v2-sregTM gives Y5Ir2(001) surface (C2/c, no. 15) (7.1 Å thick film) an electron work function of 3.22 eV. rev-vdW-DF2 predicts that WRhPtNi(100) surface (I-4m2, no. 119) (7.6 Å thick film) has an electronic density of states near the Fermi level (within about 0.2 eV) of 1.110 states/eV per atom. LAK predicts that Mo(Hf)[0] in Hf2Zr3MoN6 (P31m, no. 157) (supercell size: 36 atoms, reference: pure elements) (remark: doubtful: it includes the strain energy of another functional's geometry) has a defect formation enthalpy ΔH_f of 3.38 eV. r2SCAN meta-GGA predicts that VFeIrRh (I-4m2, no. 119) (remark: doubtful) has an electronic density of states near the Fermi level (within about 0.4 eV) of 0.752 states/eV per atom and a largest on-site spin moment of 3.154 μB. TASK predicts that N substituting for C (site 5 of 6) in Ta3MoSi2C6 (P3m1) (1 in 24) has an electronic density of states near the Fermi level (within about 0.4 eV) of 0.338 states/eV per atom. HSE06 hybrid DFT gives Si(i)[0] in Pt7ZnSi2 (I4/mmm, no. 139) (supercell size: 30 atoms, reference: pure elements) (remark: doubtful: it includes the strain energy of another functional's geometry) a defect formation enthalpy ΔH_f of 0.31 eV. HISS gives W5Ag2(110) surface (C2/m, no. 12) (13.1 Å thick film) an electronic density of states near the Fermi level (within about 0.2 eV) of 0.500 states/eV per atom. r2SCAN meta-GGA predicts that a neutral Sb-on-Au antisite in Sr2Au2Sb (C2/m) (30-atom cell) has an electronic density of states near the Fermi level (within about 0.4 eV) of 0.362 states/eV per atom. DFT (PBEsol) gives W substituting for Ti in β-Al2TiO5 (Cmcm) (1 in 6) a substitution energy E_sub of 5.13 eV. r²SCAN+SOC predicts that Mo2BC (Cmcm) has an electronic density of states near the Fermi level (within about 0.2 eV) of 0.367 states/eV per atom. HSE06 hybrid DFT predicts that NaLiTe(010) surface (Pnma, no. 62) (9.1 Å thick film) has a surface energy per unit area of 0.40 J/m2. WC predicts that Au substituting for Ni (3-fold site) in Ti4NbNi3Ge4 (Pm) (1 in 6) has an electronic density of states near the Fermi level (within about 0.4 eV) of 0.699 states/eV per atom. DFT (PBEsol) predicts that Pd7SnGe2(100) surface (I4/mmm, no. 139) (4.0 Å thick film) has an electron work function of 4.84 eV. HSE06 hybrid DFT gives I(S) in 3R-CuCNS (substituted fraction x = 1/8) a unit cell dimension a of 3.944 angstrom, a length of lattice vector c of 16.65 angstrom, an average distance from the dopant site to its nearest neighbor of 2.513 angstrom and a ΔV_atom/V_atom of 4.324 %. HSE06 hybrid DFT gives a neutral Cu vacancy in Au5Ag2Cu (C2/m) (32-atom cell, from the pure elements) (remark: doubtful: it includes the strain energy of another functional's geometry) a defect formation enthalpy ΔH_f of 0.60 eV. r2SCAN meta-GGA predicts that Ta4Nb2MoWCo4 (Amm2, no. 38) has a ΔH_f of -0.09 eV per atom. r2SCAN meta-GGA predicts that PdNiCu(110) surface (I4mm, no. 107) (7.5 Å thick film) has a net spin moment of 0.34 Bohr magnetons per atom. mBEEF predicts that RbK2NbO4 (I-42m, no. 121) (remark: doubtful: it includes the strain energy of another functional's geometry) has a ΔH_f of -2.46 eV per atom. HSE06 hybrid DFT predicts that MgZr3Pt2PdIn2(010) surface (Amm2, no. 38) (13.1 Å thick film) has an electron work function of 4.09 eV. HSE06 hybrid DFT gives Sn substituting for Ni in InNiO3 (R3c) (1 in 8) a calculated maximum bandgap in the neighbourhood of the Fermi energy of 0.598 eV, a calculated electronic gap between occupied and empty levels of 0.598 eV and a largest on-site spin moment of 1.605 μB. r²SCAN+SOC gives Pb(Ga) in Sr5Ga2Al3Sn (P-6m2, no. 187) (substituted fraction x = 1/6) an electronic density of states near the Fermi level (within about 0.4 eV) of 0.309 states/eV per atom. DFT (PBEsol) gives a neutral W-on-Al antisite (next to 8 Al, 2 Nb and 2 Ta) in TaNbWAl9 (Fmm2) (36-atom cell) an electronic density of states near the Fermi level (within about 0.4 eV) of 0.368 states/eV per atom. MVS predicts that Hf4MnFe3 (P4/mmm, no. 123) has an electronic density of states near the Fermi level (within about 0.4 eV) of 0.970 states/eV per atom, a spin polarisation near the Fermi level of -38.88 % and a largest on-site spin moment of 2.474 μB. r2SCAN meta-GGA gives V(Ga)[0] in Ga2S2Se (I4_1md, no. 109) (40-atom supercell) a net spin magnetisation per cell of 1 μB and a largest on-site spin moment of 0.330 μB. DFT (PBEsol) predicts that Ni(Ir)[0] in CaIrNi (C2/m, no. 12) (supercell size: 36 atoms, reference: pure elements) has a defect formation enthalpy ΔH_f of 0.44 eV. HSE06 hybrid DFT predicts that La2PtAs2(10-10) surface (P6_3/mmc, no. 194) (3.8 Å thick film) (remark: doubtful: it includes the strain energy of another functional's geometry) has a surface energy per unit area of 1.17 J/m2. LAK gives TiMoN (P4/nmm, no. 129) an electronic density of states near the Fermi level (within about 0.4 eV) of 0.517 states/eV per atom. HSE06 hybrid DFT predicts that Na(Zr) in ZrSi2 (C2/c, no. 15) (substituted fraction x = 1/10) has an electronic density of states near the Fermi level (within about 0.4 eV) of 0.173 states/eV per atom. HSE06 hybrid DFT predicts that BaYPt2(110) surface (P4/mmm, no. 123) (5.0 Å thick film) (remark: doubtful) has an electronic density of states near the Fermi level (within about 0.2 eV) of 0.392 states/eV per atom. DFT (PBEsol) predicts that SrMgTiPt2 (I-4m2, no. 119) has an average volume per atom of 20.7 Å³ per atom. DFT (PBEsol) predicts that the (0001) surface of Fe4CoGa2 (R-3m) (17.4 Å film) has a surface energy per unit area of 2.99 J/m2. HSE06 hybrid DFT gives Bi(Ca) in CaWO4 (I4_1/a, no. 88) (substituted fraction x = 1/8) (remark: doubtful: it includes the strain energy of another functional's geometry) a substitution energy E_sub of 7.16 eV.